r2SCAN meta-GGA gives an O atom (bonded to 2 In and 1 Ga; 2.91 Å from the defect) at an O vacancy (charge +2; the missing O was bonded to 3 In and 1 Ga; nearest metals Ga at 2.0 Å, In at 2.3 Å, In at 2.5 Å, In at 2.7 Å and In at 3.3 Å) in amorphous indium-gallium oxide (1:1 In:Ga) (remark: such values missed their lab check; a learned potential made the glass) a ¹⁷O quadrupole coupling constant (C_Q) of 5.18 MHz and an EFG tensor asymmetry of 0.16.
ωB97M(2)//PBE0-D3(BJ) gives the gas-phase reaction Al(EtCp) → AlH + cyclo[C(CHCH3)CHCHCHCH] (remark: not checked against measurements) a ΔrH(298 K) of 294.4 kJ mol⁻¹.
scalar-relativistic MP2 predicts that a pair of neutral P and Mn atoms in vacuum (lowest electronic state found, relative to the separate atoms) (remark: not checked against measurements) has an E_int at R = 1.8 Å of 1.111 eV and an E_int at R = 2 Å of -0.131 eV.
LAK on r2SCAN geometries predicts that a Ga atom (bonded to 5 O; 3.95 Å from the defect) at an O vacancy holding one H (charge -1; as H on metal; the missing O was bonded to 2 In, 1 Ga and 1 Zn; nearest metals Zn at 1.9 Å, Ga at 2.0 Å, In at 2.1 Å, In at 2.4 Å and Ga at 3.4 Å) in In-Ga-Zn oxide (amorphous, 3:1:2 metal atomic ratio) (remark: such values missed their lab check; a learned potential made the glass; it may ionize in a larger cell; metals trap two of the electrons, and in HSE06 such forms are almost never as stable as charge +1) has a ⁷¹Ga QCC (C_Q) of -23.0 MHz.
BEEF-vdW on rev-vdW-DF2 geometries predicts that an ordered monolayer of the sulfonic acid C18H38O3S (R-SO3H → RSO3* + H*, R = octadecyl, H* on a surface anion) on TiO2 (anatase, (101) surface, no adsorbates) (2.58 molecules per nm², 1 per cell) (remark: not checked against measurements) has a ΔE_rxn per molecule (vs uncoated surface + gas, negative if favourable) of -2.61 eV.
B2GP-PLYP-D3(BJ)//ωB97X-D3(BJ) gives the O⁻ + AsCl⁺ ion-pair channel of gas-phase AsOCl under electron impact (remark: not checked against measurements) a thermochemical threshold Eth(0 K) of 12.73 eV.
scalar-relativistic LDA gives a pair of neutral Zn and Ga atoms in vacuum (lowest electronic state found, relative to the separate atoms) (remark: not checked against measurements) an E_int at R = 2 Å of 0.219 eV, an E_int at R = 2.2 Å of -0.488 eV and an E_int at R = 2.4 Å of -0.715 eV.
HSE06 hybrid DFT gives an O atom (bonded to 3 Al at 1.76 to 1.85 Å; 6.7 Å into the amorphous Al2O3 from the interface) in a stack of Al2O3-covered Si(001) (remark: one small model of the interface) an O IAO charge (ground state) of -0.90 e.
PBEsol (partly with r2SCAN force constants) + T-matrix and Boltzmann transport predicts that Pt_C in 4H-silicon carbide (4H polytype, quasi-cubic (k) C site, charge +2, no free-carrier scattering, averaged over directions) (remark: the same calculation in r2SCAN missed its lab check on dopants that give free carriers; the defect's scattering is probably a little low; rough, as it's largely extrapolated to long waves; from a small supercell, whose images affect the defect strongly) has a κph (T = 300 K, n_def = 1 × 10²¹ cm⁻³) of 26.4 W/(m·K).
vdW-DF2 predicts that ZnEt2 adsorbed on bare Ru(0001) (coverage 0.63 per nm², reacted: split into ZnC2H5 (on Ru) and C2H5 (on Ru), 1 Zn-C bond opened) (remark: the same calculation in r2SCAN+rVV10 missed its lab check) has a reactive chemisorption energy, gas-phase reference (negative = exothermic) of -1.41 eV.
HSE06 on r2SCAN geometries gives a Ga atom (bonded to 4 O; 3.73 Å from the defect) at an O vacancy holding one H (charge -1; as H on metal; the missing O was bonded to 3 In and 1 Ga; nearest metals Ga at 2.0 Å, Ga at 2.2 Å, In at 2.3 Å, In at 2.3 Å and In at 2.9 Å) in amorphous form of InGaZnO4 (remark: such values missed their lab check; a learned potential made the glass; metals trap two of the electrons, and in HSE06 such forms are almost never as stable as charge +1; includes a lasting rearrangement of the glass) a ⁷¹Ga QCC (C_Q) of 16.7 MHz.
ωB97X-D3(BJ) gives the exit-channel complex of the gas-phase WF6 + HOSiH2OSiH2OH → W(OSiH2OSiH2OH)F5 + HF reaction (singlet; second reactant: a molecular model of a pair of neighbouring silanols; surface modeled: silica) an entropy change from the isolated reactants at 298 K and 1 bar of -154.7 J/(mol K) and a q_Hirshfeld (first reactant fragment) of -0.16 e.
rev-vdW-DF2 gives CN on Si-terminated t-WSi2(112) (1.24 nm² cell) (remark: not checked against measurements; the surface itself rearranges; lies above a mixture of thinner and denser layers in rev-vdW-DF2) an adlayer energy of formation normalized per adsorbate, 6.4 adsorbates per nm², reference gases CH4, NH3 and H2 of 2.60 eV and an adlayer energy of formation normalized per adsorbate, 8.0 adsorbates per nm², reference gases CH4, NH3 and H2 of 2.67 eV.
DD-r2SCAN gives Ta_Hf in o-hafnia (Pca21) (net spin 1 μB at charge -2 and 0 μB at charge -3, in a metastable form at charge -3) (remark: one charge is never the lowest (negative U); such values missed their lab check) a vertical electron photoionization energy of the defect in charge state -3 of 2.34 eV and a vertical optical emission energy, defect to valence band, charge -3 before capture of 4.53 eV.
HSE06 ΔSCF predicts that an Al atom (bonded to 4 O at 1.72 to 1.88 Å; 1.8 Å into the amorphous Al2O3 from the interface) in a stack of As-terminated In0.5Ga0.5As(001)/Al2O3 heterostructure (remark: atoms' shifts narrowly missed their lab check; one small model of the interface; the alloy is an ordered stand-in; the frozen core made Al's shifts 12% off in test molecules) has an Al 2p XPS peak shift towards higher binding energy from the average position inside the amorphous Al2O3 of -0.56 eV.
HSE06 hybrid DFT predicts that an O vacancy with added H near the interface of amorphous Al2O3 on amorphous InGaZnO4 (2.5 Å into the amorphous InGaZnO4 from interface 2) (remark: one site in one model; shallow levels aren't counted; the passivant doesn't stay bonded at the defect; includes a wider rearrangement of the stack; its depth differs with its charge) has a stable defect charge from VBM to CBM of amorphous InGaZnO4 of 3 e.